Computed values

* ZnInGaZrN$_4$ (Pm, #6): PBEsol hole effective mass m$_h$* harmonically averaged over directions 0.315 m_e, G$_{Hill}$ 52.44 GPa, Young's modulus (Voigt–Reuss–Hill average) 140.8 GPa, Poisson's ratio (Voigt–Reuss–Hill average) 0.342, polycrystalline longitudinal sound velocity 5.969 km s⁻¹
* BeCdSn2As4 (I-4): r²SCAN hole effective mass m$_h$* harmonically averaged over directions 0.095 m_e, G$_{Hill}$ 34.19 GPa, Young's modulus (Voigt–Reuss–Hill average) 86.53 GPa, C$_{11}$ 91.01 GPa, C$_{12}$ 46.27 GPa
* HfTiGa2 (P4/mmm): optB88-vdW near-Fermi-level density of states (DOS, window half-width ≈ 0.2 eV) 0.649 states/eV per atom, Fermi velocity averaged over the Fermi surface 4.989 10⁵ m/s
* HfZnIn$_2$ intermetallic (P4/mmm, #123): WC C$_{33}$ 162.6 GPa, C$_{44}$ 54.86 GPa, Poisson's ratio (Voigt–Reuss–Hill average) 0.274, polycrystalline longitudinal sound velocity 4.117 km s⁻¹, aggregate shear-wave velocity V$_S$ 2.298 km s⁻¹, θ$_D$ from elastic constants 283.4 K
* TaRhCu$_2$ intermetallic (I4/mmm, #139): r²SCAN near-Fermi-level density of states (DOS, window half-width ≈ 0.2 eV) 0.570 states/eV per atom, Fermi velocity averaged over the Fermi surface 3.922 10⁵ m/s, orientationally averaged unscreened plasma frequency 5.015 eV, in-plane Drude plasma frequency 5.715 eV, ħω_p,c 3.186 eV, mean ρ$_0$ × λ over crystal directions 10.35 10⁻¹⁶ Ω m²
* HfZr3F8 (R3m): r2SCAN+D3(BJ) (remark: without LO-TO splitting) maximum zone-center phonon frequency (no LO-TO splitting) 462 1/cm
* Na8SeO3 (Pm-3m): PBEsol electron effective mass 0.28 m_e
* WC-type ZrS (P-6m2): HISS near-Fermi-level density of states (DOS, window half-width ≈ 0.2 eV) 0.046 states/eV per atom
* SrBi$_2$O$_6$ (strontium bismuth oxide) (P$\bar{3}$1m, #162): SCAN0 theoretical bandgap energy 3.68 eV; vs experiment: optical gap = 2.0 eV (diffuse reflectance)
* AlSBr (C2/m, #12): r2SCAN+D3(BJ) volume 26.1 Å3/atom
* CaGe$_3$S$_4$ (Pm, #6), biaxial ε$_∥$ = -1.2%, (010) plane: r2SCAN+rVV10 E(ε) − E(0) 1.537 meV/atom, average of the two in-plane principal stresses (tension taken as positive) -1.013 GPa
* Al$_4$PSb$_3$ (P$\bar{4}$m2, #115): r²SCAN D$_{calc}$ 3.878 g cm⁻³, ⟨d$_{NN}$⟩ 2.577 Å, a-axis length 4.245 Å, unit-cell edge length c 11.98 Å, average of the 4 shortest interatomic distances from the Al site 2.600 Å